Computed values

compound & symmetry & case & theory & remark & result \\
\hline
V4CrMn & P4/mmm & -1.2% biaxial strain in the (100) plane & r²SCAN & doubtful & total energy per atom referenced to zero strain 4.694 meV per atom \\
Nb3CoNi2Si3 & P3m1 & -1% biaxial strain in the (0001) plane & PET-OMat-S (machine-learned potential) & - & total energy per atom referenced to zero strain 1.594 meV per atom; direction-averaged in-plane stress σ$_{ip}$ (positive for tension) -1.747 GPa \\